DFT results

Task: estimate the rev-vdW-DF2//r²SCAN+rVV10 result for the reaction O-[C6H15Si]* + HfCp(NMe2)3 → O-Hf(C5H5)(NMe2)2* + [C6H15Si]NMe2 (HfCp(NMe2)3 = (cyclopentadienyl)tris(dimethylamido)hafnium) at a full inhibitor layer of butyl(dimethylamino)dimethylsilane (bound by SiMe2(nBu)(NMe2) + H* → SiC6H15* + C2H7N; 2.1 per nm²), less one molecule per cell, on amorphous SiO2 with 4.1 OH/nm² (surface cell area 1.45 nm²) (remark: not checked against measurements; one patch of a glass that a learned potential made; the separated products may be too high; the slab has a lower form).
Answer: reaction energy between isolated reactants and isolated products -0.43 eV

Q: What does vdW-DF2 give for SiMe3(OMe) adsorbed on bare cubic TaN(100), distorted (not dissociated, surface concentration 0.65E14 cm-2) (remark: the same calculation in r2SCAN+rVV10 missed its lab check; the thin slab distorts; the surface is metastable, as it has a lower form; at best metastable, as a reacted form is lower in r2SCAN+rVV10)?
A: The binding energy to the surface (negative if bound) is -0.79 eV.